DFT results

## amorphous Si$_{3}$N$_{4}$ with 4.3 NH$_{2}$ and 4.3 NH per 100 Å² of surface, reaction N-H* + Ru(EtCp)(dmpd) → N-Ru(EtCp)* + Hdmpd (Ru(EtCp)(dmpd) = (2,4-dimethylpentadienyl)(ethylcyclopentadienyl)ruthenium), cell footprint 1.16 nm², gas pressure set to 10 Pa
transition-state theory on HSE06-D3(BJ)//r²SCAN+rVV10 results
remark: r2SCAN+rVV10 missed its lab check on sticking probabilities; crowded by its periodic images; its edge-sharing tetrahedra may be unusually reactive; one patch of a glass that a learned potential made; the saddle may be that of another motion; the slab has a lower form
Arrhenius activation energy of the reaction from the adsorbed state (250 °C): 1.30 eV
log10 of the rate constant of the reaction from the adsorbed state in s⁻¹ (250 °C): 1.0
log10 of the reverse rate constant in s⁻¹ (250 °C): 9.5
log10 of the forward rate per site in s⁻¹, ignoring the reverse reaction (250 °C): -3.6

## SiOCH model surface of methylated a-SiO$_{2}$ (2.8 Si-CH$_{3}$/nm², 1.4 OH/nm²), reaction Ru(chd)(CO)3 → Ru(chd)(CO)2* + CO (Ru(chd)(CO)3 = tricarbonyl(1,3-cyclohexadiene)ruthenium), cell footprint 1.45 nm², gas pressure set to 10 Pa
transition-state theory on HSE06-D3(BJ)//r²SCAN+rVV10 results
remark: r2SCAN+rVV10 missed its lab check on sticking probabilities; one patch of a glass that a learned potential made; the slab may have a lower form; with estimated vibrations
Arrhenius activation energy of the reaction from the adsorbed state (250 °C): 1.64 eV
log10 of the rate constant of the reaction from the adsorbed state in s⁻¹ (250 °C): -2.8
log10 of the reverse rate constant in s⁻¹ (250 °C): 9.0
log10 of the reaction probability per collision (250 °C): -15.1

## bare tungsten(110), reaction MoCl5 → MoCl4* + Cl* at a full inhibitor layer of tris(dimethylamino)(methyl)silane (bound by SiMe(NMe2)3 → SiC5H15N2* + C2H6N*; 1.3 per nm²), cell footprint 1.48 nm², gas pressure set to 10 Pa
transition-state theory on r²SCAN+rVV10 results
remark: not checked against measurements; the inhibitors move aside, over an unknown barrier; with estimated vibrations
Arrhenius activation energy of the reaction from the adsorbed state (400 °C): 0.37 eV
log10 of the prefactor of the reaction from the adsorbed state in s⁻¹ (400 °C): 13.2
log10 of the rate constant of the reaction from the adsorbed state in s⁻¹ (400 °C): 10.4
log10 of the reverse rate constant in s⁻¹ (400 °C): 11.9
log10 of the forward rate per site in s⁻¹, ignoring the reverse reaction (400 °C): 4.1